Calculated properties

| formula | symmetry | case | method | result |
|---|---|---|---|---|
| tetragonal AlInNa2S4 | I-4, no. 82 | - | r2SCAN | E_form -1.25 eV atom⁻¹ |
| hexagonal Co19Y5P12 | P-62m, no. 189 | - | r2SCAN | shear modulus G 110 GPa; modulus of elasticity 277 GPa |
| YIr2Ga2 | P4/nmm | - | r2SCAN | incompressibility 155 GPa |
| trigonal SiAs4Se4 | P-3m1, no. 164 | - | r2SCAN+D4 | mean atomic volume 22.5 A^3/atom |
| tetragonal SnIn2ZnP4 | I-4, no. 82 | - | r2SCAN | r2SCAN high-frequency relative permittivity 10.11 |
| tetragonal Ir2NiU | P4/mmm, no. 123 | - | r2SCAN | TDDFT absorption depth at 30.4 nm 11.9 nm; TDDFT absorption depth at 58.4 nm 5.4 nm; TDDFT reflectance at 30.4 nm 3.28 %; TDDFT reflectance at 58.4 nm 17.1 % |
| SnP4O12 | Pbcn | - | HSE06, on the structure from r2SCAN, of the electrons alone, at long wavelengths | birefringence at the HSE06 level 0.031; refractive index from the HSE06 hybrid functional 1.540 |
| orthorhombic dihafnium nitride | Pnnm, no. 58 | - | phonons alone in r2SCAN, at 300 K | electron mean free path λ at 300 K (r2SCAN) 6.0 nm |
| monoclinic ZnSiAsP | Cc, no. 9 | (22-3) face | r2SCAN+rVV10 | surface energy per unit area 1.06 J/m² |
| tetragonal platinous sulfide | - | - | r2SCAN | lattice contribution to the thermal conductivity at 300 K, maximized over direction (Boltzmann equation, r2SCAN functional) 75.92 W m-1 K-1; lattice thermal conductivity enhancement on isotopic purification at 300 K (r2SCAN) 5.0 % |
| rhombohedral CdHgSeS | R3m, no. 160 | - | r2SCAN+rVV10 | mean atomic volume 27.0 A^3/atom |
| orthorhombic CuAsSe | Pnma, no. 62 | - | r2SCAN+rVV10 | E_form -0.16 eV atom⁻¹ |
| orthorhombic Hf2ScN3 | Immm, no. 71 | - | r2SCAN, quasi-harmonic to first order | mean linear thermal expansion coefficient at 300 K from r2SCAN 6.5 10⁻⁶/K; mean αL (r²SCAN, 300–1000 K) 7.69 10⁻⁶/K; average Grüneisen parameter at 300 K (r2SCAN) 1.74; (∂P/∂T)_V at 300 K (r2SCAN) 4.91 MPa/K |
| α-quartz BeF2 | P3121 | (10-10) surface | r2SCAN | surface energy per unit area 0.92 J/m² |
| monoclinic SnO5S | C2/c, no. 15 | - | G0W0@r2SCAN | computed Eg^dir (G0W0, no excitonic effects) 6.12 eV |
| trigonal Nb2Mn4O9 | P-3c1, no. 165 | - | r2SCAN | net magnetization 0.00 μ_B/atom |